Computed values

Crystal; Symmetry; Case; Theory; Remark; Result
Pt5AgSi; P4/mmm; -; DFT-PBEsol; not checked against measurements; "squared Drude plasma energy (along a) 37.1 eV²; squared Drude plasma energy (along c) 31.7 eV²"
H-covered In0.5Ga0.5P(001)-2×2; -; "reaction In(CH3)3(g) + H* → In(CH3)2* + CH4(g) (exchange with a surface group; the molecule's C atom bonds to the surface group's H atom, and the rest of the molecule stays on the surface) at a surface P atom, each dimer carrying one hydrogen atom, supercell area 1.28 nm²"; RPBE//r2SCAN+rVV10; "not checked against measurements; one random arrangement of the alloy"; "activation barrier (from the adsorbed state) 0.58 eV; transition-state energy (relative to the separated reactants) 0.63 eV; reverse barrier (from the adsorbed products) 1.30 eV; overall barrier (largest rise from any state to a later one, desorption included) 0.63 eV"
gas-phase reaction HF + Si(NH2)4 → NH3 + SiF(NH2)3; -; "second reactant: a molecular model of an amino group; surface modeled: silicon nitride"; ωB97X-D3(BJ); -; "activation entropy at 298 K and 1 bar (from separated reactants, singlet path) -143.1 J/(mol K); zero-point contribution to the activation enthalpy (from separated reactants, singlet path) 9.5 kJ/mol"
aqueous equilibrium [SiF4(OH)]⁻ + HF ⇌ [SiF5(H2O)]⁻; -; -; ωB97M-V/C-PCM//B3LYP-D4 with no outer waters; not checked against measurements, and ωB97M-V/SMD's mean absolute error on binding constants is 8.1 log units; log10 of the equilibrium constant at 25 °C 3.7